When the etch step (*O)3Si(OH) + HF(g) → (*O)2SiF(OH) + *OH (HF breaking the Si-O back bond) on amorphous SiO2 with a surface concentration of 1.4 free –OH sites/nm² (Si site with initial Si-O bond lengths of 1.62, 1.63, 1.65 and 1.66 Å, cleavage of the 1.66 Å bond, 1.45 nm² surface cell) is calculated with rev-vdW-DF2//r2SCAN+rVV10 (remark: r2SCAN+rVV10 missed its lab check on barriers; one patch of a glass that a learned potential made; one site of one small amorphous model; the surface is metastable, as it has a lower form), the E(TS) − E(adsorbed reactants) is 0.75 eV.